1. orthorhombic Sc3SbTe2 in Immm: Eliashberg theory (on r2SCAN's linear response, with PBEsol's spin-orbit correction) λ⟨ω²⟩ (r2SCAN, with any SOC correction) 113 meV², ω_log (r2SCAN, with any SOC correction) 14.7 meV
2. tetragonal Pd3Sr2Sb4 in I4/mmm: Eliashberg theory (on r2SCAN's linear response, with PBEsol's spin-orbit correction) r2SCAN electronic specific heat coefficient γ, including any spin-orbit correction 12.59 mJ/(mol K²), anisotropic Eliashberg Tc (r2SCAN, with any spin-orbit correction) 1.9 K, electron-phonon mass enhancement parameter λ 0.63, superconducting critical temperature Tc from the isotropic Eliashberg equations 1.2 K, relative spread of the superconducting gap over the Fermi surface (r2SCAN, with any SOC correction) 157 %, r2SCAN London penetration depth λL in the clean limit, including any SOC correction 71 nm